DFT results

Formula	Space group	Method	400–700 nm absorption cross section per volume of a sphere in water in the small-particle limit [μm²/μm³]	700–1350 nm absorption cross section per volume of a sphere in water in the small-particle limit [μm²/μm³]
Zn4Au3Cu2	Immm, No. 71	DFT-r2SCAN	22	1.4